Simulation summary

r²SCAN run on GaAlNAs (No. 156) (remark: doubtful: differences from other cells or methods may come from unequal k-meshes, smearings or other settings) finished: lowest optical phonon at the zone centre (negative if imaginary) = 90.64 cm⁻¹
PBE run on CoAg (P-6m2), -3% uniaxial strain along [11-20] finished: net magnetic moment = 0.87 μB/atom
MACE-MPA-0 (machine-learned potential) run on Ti2MoNi (No. 123) finished: shear modulus (Hill average) = 42.63 GPa, Young's modulus (Hill average) = 115.9 GPa, elastic constant C11 = 222.9 GPa, elastic constant C12 = 115.5 GPa, elastic constant C13 = 91.14 GPa, elastic constant C33 = 202.0 GPa
LDA run on HfNbCl6 (No. 225) finished: computed band gap = 0.00 eV
PBE run on Hf2ZrSiO8 (No. 119) finished: volume = 12.3 Å³/atom
PBEsol run on La2ScRuO6 (No. 225) finished: formation energy = -2.83 eV/atom
PBE run on HfW2N3 (P2/m), at 10 GPa finished: density of states within about 0.4 eV of the Fermi level = 0.519 states/eV per atom
SevenNet-l3i5 (machine-learned potential) run on K2CoI4 (No. 11), +0.8% isotropic strain within the (001) plane finished: energy relative to the unstrained cell = 0.184 meV/atom, mean in-plane stress, positive in tension = 0.085 GPa
rev-vdW-DF2 run on RbTeSeO6 (No. 74), at the lattice parameters of CsTeSeO6 finished: computed band gap = 0.00 eV
Stillinger-Weber (force field) run on Hg3SSeTe (No. 156) (remark: without LO-TO splitting) finished: highest zone-center phonon frequency = 331 cm-1
PBEsol run on MnTa2W2Cr (C2/m) finished: formation energy = -0.02 eV/atom
PBE+U run on TlCrTaO6 (No. 46) finished: formation energy = -2.17 eV/atom